Calculated properties

Calculations on an In atom (bonded to 6 O at 2.06 to 2.49 Å) in InGaZnO4 (amorphous, low density, 5.24 g/cm³) (defect-free, melt-quenched sample 4) with r2SCAN with semicore states (remark: such values missed their lab check, which had only other elements; a learned potential made the glass) yield a quadrupole coupling C_Q of ¹¹⁵In of 229 MHz.